{"compound": "barium trisulfide (BaS3)", "space_group": "Aea2", "system": "(010) surface, 8.6-Å-thick slab", "method": "r2SCAN+D4", "E_vac − E_VBM [eV]": 4.92}
{"compound": "ordered PbSe0.6Te0.4(010) surface", "space_group": "Immm", "system": "12.5-Å-thick slab", "method": "HSE06 hybrid DFT", "E_vac − E_VBM [eV]": 4.65}
{"compound": "AuCs5As2(11-20) surface", "space_group": "R-3m", "system": "15.3-Å-thick slab", "method": "AM05", "E_vac − E_VBM [eV]": 1.07}
{"compound": "Cd3S2Te", "space_group": "Imm2", "system": "(010) surface, 12.8 Å film", "method": "DFT-LDA", "E_vac − E_VBM [eV]": 5.40}
{"compound": "YScCS", "space_group": "R3m", "system": "(11-20) surface, 5.3 Å film", "method": "DFT (PBEsol)", "E_vac − E_VBM [eV]": 3.28}
{"compound": "PtCs2F4Cl2(100) surface", "space_group": "I4/mmm", "system": "10.4-Å-thick slab", "method": "r2SCAN meta-GGA", "E_vac − E_VBM [eV]": 6.99}
{"compound": "HgTeCl", "space_group": "P-1", "system": "ultrathin sheet, 4 monolayers", "method": "PBEsol+D3(BJ)", "E_vac − E_VBM [eV]": 5.37}
{"compound": "AuNa2RbO2(010) surface", "space_group": "Pnnm", "system": "10.1-Å-thick slab", "method": "r2SCAN meta-GGA", "E_vac − E_VBM [eV]": 2.56}
{"compound": "BiCuBa(110) surface", "space_group": "I4_1md", "system": "8.3-Å-thick slab", "method": "DFT-LDA", "E_vac − E_VBM [eV]": 3.34}
{"compound": "IrPTe(001) surface", "space_group": "Pbca", "system": "18.3-Å-thick slab", "method": "TASK", "E_vac − E_VBM [eV]": 4.82}
{"compound": "ordered ZrS0.5Se1.5", "space_group": "Pmn2_1", "system": "ultrathin sheet, 2 monolayers", "method": "r2SCAN+D3(BJ)", "remark": "doubtful", "E_vac − E_VBM [eV]": 5.98}
{"compound": "Rb2NaNiF6", "space_group": "Fm-3m", "system": "(110) surface, 5.9 Å film", "method": "r2SCAN+rVV10", "E_vac − E_VBM [eV]": 6.30}
{"compound": "calcium nitride (Ca3N2)", "space_group": "P-3m1", "system": "(10-11) surface, 17.8-Å-thick slab", "method": "DFT-LDA", "E_vac − E_VBM [eV]": 2.54}
{"compound": "LiAlO2", "space_group": "I41/amd", "system": "(110) surface, 5.5 Å film", "method": "LAK", "E_vac − E_VBM [eV]": 6.29}
{"compound": "orthorhombic vanadium pentoxide(100) surface", "space_group": "Pmmn", "system": "5.3-Å-thick slab", "method": "DFT (PBEsol)", "E_vac − E_VBM [eV]": 8.29}
{"compound": "barium stannate (BaSnO3)", "space_group": "R-3", "system": "(11-20) surface, 8.5-Å-thick slab", "measured": "BaSnO3 (Pm-3m): ionisation energy = 7.01 eV", "method": "r2SCAN+D3(BJ)", "E_vac − E_VBM [eV]": 5.68}